First-principles data

Crystal; Symmetry; Case; Functional; Result
ordered Ga0.875Al0.125S; P3m1; +2% (0001) biaxial strain; HSE06+D3; "a-axis lattice constant 3.649 Å; lattice parameter c 31.45 Å; crystallographic density Dx 3.533 g/cm³; ⟨dNN⟩ 2.345 Å; min. Al–1NN distance 2.327 Å; d_max from Al to its first coordination shell 2.504 Å"
SrPbGeSe4; Ama2; +3.6% [100]/[010] shear strain; MN12-SX; computed energy gap 2.01 eV
intermetallic Co5CuAl4; P4/mmm; -; DFT-r2SCAN; "C13 127.2 GPa; C33 264.9 GPa; C44 155.0 GPa; maximum site-projected spin moment 1.113 μB; Poisson's ratio (Hill) 0.303"
intermetallic VFe2Pd6; Fmmm; -3% uniaxial deformation along [001]; PET-OMat-S (machine-learned potential); "strain energy 4.421 meV per atom; axial stress under uniaxial loading (tensile positive) -3.180 GPa"